Computed values

A two-dimensional (2D) nanosheet of gallium telluride GaTe [R3m, #160] (N = 2 layers) was studied in HSE06@PBE (remark: doubtful), where its valence band maximum below the vacuum level equals 5.15 eV. In experiments on GaTe (C2/m), the ionisation energy is 4.95 eV.
Within RPBE+D3, the zinc-blende CdTe (110) surface (9.4 Å thick film) is found to have a computed lowest direct bandgap of 1.550 eV. In experiments on bulk CdTe (sphalerite, F-43m), the band gap is 1.5 eV (at Γ).
the Co-Ni compound CoNi [R-3m, #166] was studied in PET-OMat-S (machine-learned potential), where its cell volume per atom equals 10.8 Å³ per atom.
Within rev-vdW-DF2, the (100) surface of HfSiO [P4/nmm] (6.5 Å film) (remark: doubtful) is found to have a density of states N(E) averaged over approximately EF ± 0.2 eV of 0.174 states/eV per atom.
In2GaAl2PAs4 [Cm] was studied in PET-OMAD-S (machine-learned potential), where its cell volume per atom equals 24.2 Å³ per atom.
the niobium oxide Nb2O5 [Pbam, #55] was studied in r2SCAN, where its density equals 3.679 g cm⁻³, its unit-cell parameter c equals 3.543 angstrom and its Nb–neighbour distance averaged over the 5 closest atoms equals 1.928 angstrom. As measured, Nb2O5 (phase not stated) has a density of 4.55 g/cm³.
Within PBE, a substitutional silver impurity at the copper site (next to 3 Co and 9 Cu) in Co-Cu compound CoCu [P-3m1, #164] (doped with 16.7% silver) is found to have an a of 2.569 angstrom, a unit-cell parameter c of 12.62 angstrom, an avg. dopant–NN distance (12 neighbors) of 2.689 angstrom and a change in average atomic volume of 4.816 %.
the hafnium aluminum nitride Hf3AlN [Cmcm, #63] was studied in PBE (remark: doubtful: it includes the strain energy of another functional's geometry), where its formation energy equals -0.96 eV per atom.